First-principles data

DFT-HSE06 predicts that Al replacing Hf complexed with Al replacing Hf in monoclinic HfO2 in P21/c (charge -1, spin 1/2, about C1 symmetry, nucleus: Hf with 7 O at 2.02 to 2.32 Å, 2.18 Å from the atom with the most spin) (remark: this charge is never the stable one; the isotropic part lacks core polarization) has a principal ¹⁷⁷Hf hyperfine value (smallest in size) of 1.14 MHz, a principal ¹⁷⁷Hf hyperfine value (middle in size) of -2.70 MHz and a principal ¹⁷⁷Hf hyperfine value (largest in size) of -3.30 MHz.